SevenNet-l3i5 (machine-learned potential) gives Co$_4$Rh (No. 87) a shear modulus (Hill average) of 78.09 GPa, a Young's modulus (Hill average) of 208.3 GPa, an elastic constant C11 of 293.9 GPa, an elastic constant C12 of 138.2 GPa, an elastic constant C13 of 192.3 GPa and an elastic constant C33 of 245.7 GPa.
PET-MAD-S 1.6 (machine-learned potential) gives In$_3$AlAs$_3$Bi (No. 160) a shear modulus (Hill average) of 23.14 GPa, a Young's modulus (Hill average) of 60.50 GPa, an elastic constant C11 of 84.09 GPa, an elastic constant C12 of 36.61 GPa, an elastic constant C13 of 32.73 GPa and an elastic constant C33 of 99.31 GPa.
PET-MAD-S 1.6 (machine-learned potential) predicts that Ca2HfZrP4 (P2/m) has a shear modulus (Hill average) of 58.80 GPa, a Young's modulus (Hill average) of 143.0 GPa, a highest zone-centre vibration of the computed cell of 336.7 cm⁻¹, a Poisson's ratio (Hill average) of 0.216, a longitudinal speed of sound in a polycrystal of 5.907 km/s and a transverse speed of sound in a polycrystal of 3.554 km/s.
WC gives Cs$_2$SCl$_4$Br$_2$ (No. 139) a shear modulus (Hill average) of 7.55 GPa, a Young's modulus (Hill average) of 18.91 GPa, an elastic constant C11 of 25.25 GPa, an elastic constant C12 of 5.45 GPa and an elastic constant C13 of 8.78 GPa.
PET-OMat-S (machine-learned potential) predicts that RbY$_2$TlTe$_4$ (No. 187) has a shear modulus (Hill average) of 16.46 GPa, a Young's modulus (Hill average) of 41.35 GPa, an elastic constant C11 of 48.94 GPa, an elastic constant C12 of 17.15 GPa, an elastic constant C13 of 17.28 GPa and an elastic constant C33 of 53.26 GPa.
PET-OMat-S (machine-learned potential) predicts that Co$_6$SiGe (No. 225) has a shear modulus (Hill average) of 57.17 GPa, a Young's modulus (Hill average) of 153.5 GPa, a highest zone-centre vibration of the computed cell of 308.3 cm⁻¹, an energy of mixing from Co3Ge and Co3Si in the Pm-3m structure of 7.485 meV/atom, a Poisson's ratio (Hill average) of 0.343 and a longitudinal speed of sound in a polycrystal of 5.276 km/s.
GGA-PBEsol predicts that CsRb5OTe2 (Cm) has a shear modulus (Hill average) of 8.94 GPa, a Young's modulus (Hill average) of 22.49 GPa, a highest zone-centre vibration of the computed cell of 255.7 cm⁻¹, an energy of mixing from Cs6OTe2 and Rb6OTe2 in the P-3m1 structure of 2.859 meV/atom, a Poisson's ratio (Hill average) of 0.258 and a longitudinal speed of sound in a polycrystal of 2.565 km/s.
PET-OMat-S+D3(BJ) (machine-learned potential) gives In2AlGa2P4As (Cm) a shear modulus (Hill average) of 38.40 GPa, a Young's modulus (Hill average) of 97.75 GPa, a highest zone-centre vibration of the computed cell of 430.0 cm⁻¹, an energy of mixing from In2Al3P4As and In2Ga3P4As in the Imm2 structure of -1.682 meV/atom, a Poisson's ratio (Hill average) of 0.273 and a Vickers hardness (empirical estimate) of 5.799 GPa.